## MgMnRh2 (P4/mmm)
PBEsol+DMFT results
maximum PM-phase persistent d-shell moment: 3.694 μ_B
highest instantaneous on-site magnetic moment of the d electrons: 3.845 μ_B

## VPd2NiGe2 (P-4m2), neutral V vacancy, 24-atom cell
PBEsol+DMFT results
maximum PM-phase persistent d-shell moment: 1.910 μ_B
highest instantaneous on-site magnetic moment of the d electrons: 2.562 μ_B